Calculated properties

We ran rev-vdW-DF2//r²SCAN+rVV10 on SiMe4 adsorbed on fluorinated α-Al2O3(0001), with 15.3 bridging F per nm² (molecular adsorption, coverage 0.73 nm⁻²) (remark: not checked against measurements) and found that its E_ads (negative for stable adsorption) is -0.25 eV.

When ZnEt2 adsorbed on amorphous HfO2 with 6.7 F per nm² (molecular adsorption, coverage 0.84 nm⁻²) is calculated with rev-vdW-DF2//r²SCAN+rVV10 (remark: not checked against measurements; one small patch, and a learned potential made the glass; the surface is metastable, as it has a lower form; a bond of the surface opens), the E_ads (negative for stable adsorption) is -0.76 eV.

We ran r²SCAN+rVV10 on CoCp(CO)2 adsorbed on fluorinated wurtzite ZnO(10-10), with 11.9 F per nm² (molecular adsorption, coverage 0.75 nm⁻²) (remark: not checked against measurements; the surface is metastable, as it has a lower form; a bond of the surface opens) and found that its E_ads (negative for stable adsorption) is -1.32 eV.

We ran r²SCAN+rVV10 on SiHMe3 adsorbed on α-cristobalite SiO2(101) with 4.9 Si-CH3 per nm² (molecular adsorption, coverage 0.61 nm⁻²) (remark: not checked against measurements) and found that its E_ads (negative for stable adsorption) is -0.29 eV.

We ran rev-vdW-DF2 on the RuOF₃ adsorbate on Ru(0001) (remark: this method missed its lab check) and found that its adsorption energy (negative values indicate binding) is -4.55 eV and its formation energy referenced to solid Ru and gas-phase HF, H₂O and H₂ is 0.09 eV.

When Rh(MeCp)(chd) adsorbed on Rh(211) (chd: 1,3-cyclohexadiene) is calculated with rev-vdW-DF2 (remark: this method missed its lab check), the adsorption energy (negative values indicate binding) is -3.15 eV and the formation energy relative to Rh(s), CH₄(g) and H₂(g) is 9.93 eV.

We ran RPBE//rev-vdW-DF2 on atomic Cl on Cl-precovered Mo(110) (7.1 Cl/nm²) (periodic surface cell of 1.12 square nanometres) (remark: the same calculation in rev-vdW-DF2 missed its lab check on clean surfaces; the layer rearranges into a higher form than its reference, and a lower one may exist) and found that its adsorption energy (negative values indicate binding) is -2.69 eV and its weakening of adsorption relative to the clean surface (positive if weaker) is 1.14 eV.

When O₂ on a Ge(100)-(2×1) slab whose dimer atoms each carry one Cl (molecular adsorption, coverage 0.78 nm⁻²) is calculated with rev-vdW-DF2//r²SCAN+rVV10 (remark: not checked against measurements; distant slab atoms move, so it may depend on the cell's size; at best metastable, as a reacted form is lower in r2SCAN+rVV10; a bond of the surface opens), the E_ads (negative for stable adsorption) is -0.40 eV.

We ran rev-vdW-DF2//r²SCAN+rVV10 on PH3 adsorbed on Si(100)-(2×1), with one NH2 and one H on each dimer, and every NH2 on the same side of the row (coverage 0.85 per nm², intact) (remark: not checked against measurements) and found that its E_ads (negative for stable adsorption) is -0.21 eV.

When the HI adsorbate on Ni(111) is calculated with rev-vdW-DF2 (remark: this method missed its lab check; some starts fell apart, so it may be short-lived), the adsorption energy (negative values indicate binding) is -0.61 eV.

When EtSH adsorbed on 4H-SiC(0001), with one OH on each top Si atom (molecular adsorption, coverage 1.02 nm⁻²) is calculated with r²SCAN+rVV10 (remark: not checked against measurements; an idealized termination), the E_ads (negative for stable adsorption) is -0.38 eV.

When Mo(PF3)6 adsorbed on Si-terminated hexagonal MoSi2(10-11) is calculated with optB88-vdW//rev-vdW-DF2 (remark: the same calculation in rev-vdW-DF2 missed its lab check), the adsorption energy (negative values indicate binding) is -0.72 eV and the formation energy referenced to solid Mo and gas-phase HF, PH₃ and H₂ is -13.12 eV.

When dimethylaluminum chloride on clean Cu(100) (molecular adsorption, coverage 0.99 nm⁻²) is calculated with RPA@PBEsol//r²SCAN+rVV10 (remark: not checked against measurements; counts from the monomer, though the vapour can be largely dimers), the E_ads (negative for stable adsorption) is -0.86 eV.

When SiO* on Al-terminated θ-CuAl₂(001) is calculated with rev-vdW-DF2 (remark: this method missed its lab check), the adsorption energy (negative values indicate binding) is -2.64 eV and the formation energy relative to H₂O(g), SiH₄(g) and H₂(g) is -1.33 eV.

When NH₃ adsorbed at the bare (001) face of monoclinic ZrO₂ (molecular adsorption, coverage 0.93 nm⁻²) is calculated with HSE06-D3//r²SCAN+rVV10 (remark: the surface is metastable, as it has a lower form), the E_ads (negative for stable adsorption) is -1.48 eV.

When adsorbed BF₃ on β-Si₃N₄(0001) terminated with 6.0 F plus 6.0 NH per nm² (molecular adsorption, coverage 0.67 nm⁻²) is calculated with ωB97M-V//r²SCAN+rVV10 (remark: not checked against measurements), the E_ads (negative for stable adsorption) is -0.35 eV.

We ran r²SCAN+rVV10//rev-vdW-DF2 on SiFI₃ surface species on a Mo₃Si(110) slab with silicon termination (remark: the same calculation in rev-vdW-DF2 missed its lab check; some starts fell apart, so it may be short-lived) and found that its adsorption energy (negative values indicate binding) is -2.28 eV and its ΔEf [HF(g)/SiH₄(g)/HI(g)/H₂(g) reference] is -5.60 eV.

We ran r²SCAN+rVV10 on thiophene adsorbed on TiN(111), with a full layer of O in the places of the next N (molecular adsorption, coverage 1.08 nm⁻²) (remark: not checked against measurements; an idealized termination) and found that its E_ads (negative for stable adsorption) is -0.48 eV.

When Al(CH₃O)I₂ surface species on an Al₃Ta(110) slab with aluminum termination is calculated with rev-vdW-DF2 (remark: this method missed its lab check), the adsorption energy (negative values indicate binding) is -3.08 eV and the ΔEf (vs. Al(s), CH₄(g), H₂O(g), HI(g), H₂(g)) is -4.51 eV.

When c-C5H6/CoSi(100) (Co/Si-terminated) is calculated with RPBE//rev-vdW-DF2 (remark: the same calculation in rev-vdW-DF2 missed its lab check), the adsorption energy (negative values indicate binding) is -0.34 eV and the formation energy with CH₄(g) and H₂(g) as reference states is 6.16 eV.

When SF₆ on Ir(111) with one fcc-hollow O per four surface Ir atoms in a (2×2) arrangement (molecular adsorption, coverage 0.98 nm⁻²) is calculated with rev-vdW-DF2 (remark: not checked against measurements), the E_ads (negative for stable adsorption) is -0.24 eV.

When CHF₃ on unpassivated C54-TiSi₂(001) (molecular adsorption, coverage 0.64 nm⁻²) is calculated with optB88-vdW (remark: not checked against measurements; the thin slab distorts; the surface is metastable, as it has a lower form), the E_ads (negative for stable adsorption) is -0.48 eV.

We ran rev-vdW-DF2 on adsorbed H₂ on NiSi(111) (mixed Ni/Si termination, 2.6 Si/nm² preadsorbed) (periodic surface cell of 1.16 square nanometres) (remark: this method missed its lab check on clean surfaces) and found that its adsorption energy (negative values indicate binding) is -0.06 eV and its weakening of adsorption relative to the clean surface (positive if weaker) is 0.01 eV.